Q: What does HSE06 (relaxed in HSE06) give for nitrogen incorporated in place of oxygen in the amorphous InGaZnO4 network (at an O site originally bonded to Zn at 1.91 Å, In at 2.16 Å, In at 2.16 Å, In at 2.29 Å) (remark: a learned potential made the glass; not checked against measurements, and a related check on crystals missed; one site in one model)?
A: The effective correlation energy U is 0.33 eV.

Task: estimate the DFT-HSE06 result for wz-AlN:Zn,W with 12.5% Zn and 4.17% W as percentages of all cation sites (stress-free, one quasi-random Al40Zn6W2N48 cell).
Answer: static permittivity perpendicular to c (at fixed strain) 8.83 and static permittivity along c (at fixed strain) 11.01

Task: estimate the r²SCAN+rVV10 result for an F atom (bonded to Si of the surface; accepting an H bond from N) of reacted MoF6 (split into F5H2MoN (with NH2 from the slab, with no bond to the surface) and F (on Si)) on β-Si3N4(0001) with 6.0 NH2 and 6.0 NH per nm² (coverage 0.67 per nm²) (remark: other products may be lower).
Answer: bond length F-Si (to the surface) 1.60 Å, hydrogen-bond length from H to its acceptor (accepted from N) 2.07 Å and height above the adsorbate-free surface's top heavy atom -0.2 Å

Task: estimate the r²SCAN+rVV10 result for the etch step (*O)2SiF2 + HCl(g) + NH3(g) → (*O)SiClF2 + *OH + NH3(g) (HCl breaking the Si-O back bond, with NH3 as the proton's relay) on (0001)-oriented α-quartz (SiO2) with 9.7 × 10¹⁴ geminal surface hydroxyls per cm² (1.44 nm² cell) (remark: the saddle covers only a later part of the step).
Answer: Si-Cl distance at the transition state (a bond that the reaction forms) 2.10 Å, N-H distance at the transition state (a bond that the reaction forms) 1.02 Å, O-H distance at the transition state (a bond that the reaction forms) 1.05 Å, Cl-H distance at the transition state (a bond that the reaction breaks) 3.75 Å, N-H distance at the transition state (a bond that the reaction breaks) 1.63 Å and Si-O distance at the transition state (a bond that the reaction breaks) 2.09 Å

Q: What does HSE06 on r²SCAN geometries give for a Zn atom (bonded to 5 O; 2.75 Å from the defect) at interstitial H (charge -1; as a hydroxyl; nearest metals Ga at 2.4 Å, Zn at 2.5 Å, Zn at 2.6 Å, Zn at 2.7 Å and Ga at 2.9 Å) in In-Ga-Zn oxide (amorphous, 1:3:6 metal atomic ratio) (remark: such values missed their lab check; a learned potential made the glass; metals trap two of the electrons, and in HSE06 such forms are almost never as stable as charge +1; includes a lasting rearrangement of the glass)?
A: The quadrupole coupling C_Q of ⁶⁷Zn is 10.3 MHz.

Q: What does r²SCAN + a Boltzmann size-effect model give for half-Heusler AuMgSn ((001) top surface, current in that plane and perpendicular to [110], single crystal with fully diffuse surfaces) (remark: not checked against measurements; its bulk resistivity comes from a calculation that missed its lab check)?
A: The square-wire resistivity at 295 K (5 nm wide) is 32.7 μΩ cm, the square-wire resistivity at 295 K (10 nm wide) is 19.8 μΩ cm and the square-wire resistivity at 295 K (20 nm wide) is 13.2 μΩ cm.

Q: What does r²SCAN + T-matrix give for H on Sb's site in AlSb in F-43m (charge -2, H relaxed off the site, like an interstitial beside a vacancy) (remark: not checked against measurements; the defect's scattering is probably a little low; a weak resonance can come from the cell's size; rough, as an atom is too loosely held to be harmonic)?
A: The resonant phonon-scattering frequency is 0.84 THz.

Task: estimate the PBE0-D3(BJ)//ωB97X-D3(BJ) result for gaseous SnCl3(OPh) (name: trichloro(phenoxo)tin) (remark: not checked against measurements).
Answer: vertical ionization energy 8.76 eV, adiabatic ionization energy 8.08 eV, vertical electron affinity 1.23 eV, adiabatic electron affinity 2.51 eV and anion vertical detachment energy 3.64 eV